First-principles data

BiSeI (space group Pnma), +1.6% uniaxial strain along [010]; DFT-LDA (remark: doubtful); direction-averaged hole mass m$_h$ (harmonic mean) 0.671 m0